DFT results

Bi1 Br4 Li1 (P2/c) / HSE06 / computed min. direct gap: 3.73 eV
Pt4 Rh1(121) (I4/m) / r²SCAN / adsorption energy E_ads of H at the r2SCAN level: -0.563 eV / *CO adsorption energy ΔE from r2SCAN: -2.03 eV / atomic hydrogen adsorption energy minus CO adsorption energy from the r²SCAN meta-GGA: 1.47 eV
As1 Nb1 O5 (P4/n) / HSE06 / computed VBM–CBM gap: 4.84 eV
Ac1 Ir2 Zn4 (P4₂/mnm) / r²SCAN / ρ: 11.68 g cm⁻³ / ΔE vs. competing phases: 20 meV atom⁻¹ / E_coh: 3.84 eV atom⁻¹ / N(EF): 0.33 per eV per atom